First-principles data

PbGe (space group F-43m) / rev-vdW-DF2 / DOS within ~0.2 eV of EF: 0.184 states/eV per atom / mean Fermi velocity ⟨vF⟩: 8.063 10⁵ m/s
NbSn2S5Se (space group P3m1) / LDA / DOS within ~0.2 eV of EF: 0.293 states/eV per atom
LiAg2Cd (space group Fm-3m) / WC / DOS within ~0.2 eV of EF: 0.300 states/eV per atom / mean Fermi velocity ⟨vF⟩: 11.85 10⁵ m/s
TiNbGe4 (space group F222), under 5 GPa pressure / r²SCAN / DOS within ~0.2 eV of EF: 0.301 states/eV per atom